First-principles data

Task: estimate the DFT (PBEsol) result for Cd1 Cu2 Se3 Sn1 Te1 [Cm, monoclinic] (-1.5% biaxial strain in the (010) plane, other dimensions held).
Answer: calculated Eg 0.0 eV

Q: What does rVV10 give for Ge1 Sb1 Te3 [R-3, rhombohedral] (remark: doubtful: differences from other cells or methods may come from unequal k-meshes, smearings or other settings; without LO-TO splitting)?
A: The maximum zone-center phonon frequency (no LO-TO splitting) is 265 1/cm.

Q: What does MACE-MPA-0 (machine-learned potential) give for Pb1 S1 Se1 Sn1 [Cm, monoclinic]?
A: The bulk modulus B0 is 37 GPa.

Task: estimate the PET-OMat-S (machine-learned potential) result for Be1 Se1 Te1 Zn1 [P3m1, trigonal] (remark: without LO-TO splitting).
Answer: maximum zone-center phonon frequency (no LO-TO splitting) 494 1/cm

Q: What does AM05 give for Al2 P1 Zr6 [P-62m, hexagonal]?
A: The ΔHf is -0.6 eV/atom.

Task: estimate the HSE06 hybrid DFT result for In2 N7 Sc3 Y2 [R3m, rhombohedral] (-4.5% biaxial strain in the (0001) plane, other dimensions held) (remark: without LO-TO splitting).
Answer: maximum zone-center phonon frequency (no LO-TO splitting) 716 1/cm

Task: estimate the r2SCAN meta-GGA result for LaSc2In [P4/mmm].
Answer: C13 36.20 GPa, C33 53.58 GPa, C44 47.43 GPa, isotropic Poisson ratio (VRH) 0.226, speed of sound (longitudinal, polycrystalline) 3.956 km/s and polycrystalline shear wave velocity 2.354 km/s

Task: estimate the DFT (PBEsol) result for CsSr2O6I [R-3].
Answer: lowest optical-branch frequency at the BZ center (negative for an imaginary mode) 51.33 1/cm, mean high-frequency relative permittivity 3.335, orientationally averaged refractive index in the long-wavelength limit 1.826 and birefringence Δn (ne − no) 0.019

Q: What does r2SCAN+SOC give for Al2 Bi4 Sn1 Zn1 [I-42m, tetragonal]?
A: The V/N is 34 Å3/atom.

Task: estimate the r2SCAN meta-GGA result for Nb2RuCu [Cmmm].
Answer: mean density of states in a window of roughly ±0.2 eV centred on EF 0.761 states/eV per atom, mean Fermi speed 4.691 10⁵ m/s, orientationally averaged unscreened plasma frequency 5.959 eV and direction-averaged ρλ 7.938 10⁻¹⁶ Ω m²

Q: What does r2SCAN meta-GGA give for Ru1 Ti2 Zr2 [R-3m, rhombohedral]?
A: The density is 6.821 g cm⁻³, the average nearest-neighbor distance ⟨dNN⟩ is 2.685 Å, the a is 4.674 Å, the lattice constant c is 14.64 Å and the mean Zr-site bond distance (CN = 14) is 3.087 Å.

Q: What does PET-OMAD-S (machine-learned potential) give for ZrWTi2Si4 [Pm]?
A: The isotropic shear modulus μ (Hill approximation) is 103.5 GPa, the polycrystalline Young's modulus (Hill) is 255.7 GPa, the isotropic Poisson ratio (VRH) is 0.236, the speed of sound (longitudinal, polycrystalline) is 6.688 km/s, the polycrystalline shear wave velocity is 3.933 km/s and the Debye temperature (elastic) is 526.3 K.

Q: What does r2SCAN meta-GGA give for Mg3 Zn2 [Immm, orthorhombic]?
A: The V/N is 19 Å3/atom.

Q: What does HSE06 hybrid DFT give for AgMg2GaO4 [I-42m]?
A: The V/N is 13 Å3/atom.

Task: estimate the DFT (PBEsol) result for Co1 Nb1 Si2 Ti1 [I-4m2, tetragonal] (at 5 GPa) (remark: without LO-TO splitting).
Answer: maximum zone-center phonon frequency (no LO-TO splitting) 579 1/cm

Task: estimate the r2SCAN meta-GGA result for Cu2 Ru3 W1 [P4/mmm, tetragonal] (on the lattice of WPt3Cu2).
Answer: mean density of states in a window of roughly ±0.2 eV centred on EF 1.415 states/eV per atom, orientationally averaged unscreened plasma frequency 5.769 eV, bare in-plane plasma frequency ωp,ab 6.535 eV, unscreened plasma frequency along c 3.798 eV, direction-averaged ρλ 5.711 10⁻¹⁶ Ω m² and ρλ perpendicular to the c-axis 4.522 10⁻¹⁶ Ω m²